Computed values

interstitial H in amorphous In-Al oxide (In:Al = 2:1), Fermi level at the conduction band minimum, against ½H2 by DD-PBE0 (remark: a learned potential made the glass; not checked against measurements; some of its traps are shallow in r2SCAN, and may ionise in a larger cell) => SD of E$_{form}$ over sites (charge state -1) 0.44 eV
NiF$_2$(110), reaction Ni* + 2 F* + 2 HI(g) → Ni vacancy + NiI2(g) + 2 HF(g) at a top Ni atom (originally bonded to 5 F), 1.20 nm² supercell by rev-vdW-DF2//r2SCAN+rVV10 (remark: r2SCAN+rVV10 missed its lab check on which materials etch; its electronic state is in doubt) => overall reaction energy per removed atom 2.40 eV
ZrO$_2$($\bar{1}$11) (monoclinic, fluorinated surface, 18.0 F/nm²), reaction Zr(N2H4)* + N2H4(g) → Zr(N2H4)2* at a top Zr atom (originally bonded to 6 F; already out on the surface, 6.4 Å from its lattice site), reconstructed surface, 1.33 nm² cell by RPBE//r2SCAN+rVV10 (remark: not checked against measurements; a state may be metastable; includes a rearrangement of the surface; the surface has many rebuilt forms, and lower ones may exist; the surface is metastable, as it has a lower form) => energy change on ligand uptake -1.15 eV
COOH on F-precovered Ru(0001) (11.8 F/nm²), supercell area of 1.02 nm² by rev-vdW-DF2 => d(O_ads–Ru_surf), shortest 2.12 angstrom, d(C_ads–Ru_surf), shortest 2.07 angstrom, longest intra-adsorbate O-C bond length 1.28 angstrom, d(O–H) in the adsorbate 1.01 angstrom
lone Ta atom adsorbed on Au(111) with both in-plane lattice constants expanded by 1.5% by transition-state theory on PBEsol (remark: not checked against measurements; the adatom is metastable, as it's lower once it enters or rearranges the surface; the prefactor is assumed, and may be tenfold off) => single-path hopping rate in the most favorable direction at 25 °C 1e+10 s⁻¹, single-path hopping rate in the most favorable direction at 100 °C 4.6e+10 s⁻¹, single-path hopping rate in the most favorable direction at 250 °C 2.8e+11 s⁻¹
CoTi [No. 221], interstitial carbon diffusion by r2SCAN+rVV10 + harmonic transition-state theory on rescaled r2SCAN geometries and vibrations (remark: not checked against measurements; run without spin, though r2SCAN and PBEsol would make the crystal ferromagnetic; the whole cell distorts at a saddle, so it may depend much on the cell's size; reaching this path from the most stable site may cost more) => log10 of the diffusion coefficient in m²/s at 100 °C -22.2, log10 of the diffusion coefficient in m²/s at 400 °C -14.7, log10 of the diffusion coefficient in m²/s at 800 °C -11.2, activation energy for diffusion from the Arrhenius slope at 400 °C 1.25 eV, log₁₀ of the diffusivity prefactor in m²/s at 400 °C -5.3
amorphous WSi$_2$ with one added Pt atom, largest interstitial voids as initial sites, relaxed, arithmetic mean over sites by RPBE on r2SCAN geometries (remark: not checked against measurements; a learned potential made the glass) => E$_{sol}$ vs. bulk Pt -1.30 eV
SiO$_2$ glass with six Si atoms per OH group (represented by Si$_{36}$O$_{75}$H$_6$), reaction Si-OH + CH3OH → Si-OCH3 + H2O of one molecule with one Si-OH bond, at one 1.61 Å bond picked as typical, with the attacked Si bonded to 4 O, and the leaving O to 1 H and 1 Si at an angle of 123° to the bond, with the molecule beside it, before it reacts by r2SCAN+rVV10 (remark: the glass is a bond-switching model; other bonds change too) => distance between the attacked Si and the leaving O 1.63 angstrom, distance from the molecule-derived O to the attacked Si site 3.67 angstrom, O(molecule)–H(transferred) distance 0.99 angstrom, O···H distance (leaving atom to transferred atom) 1.73 angstrom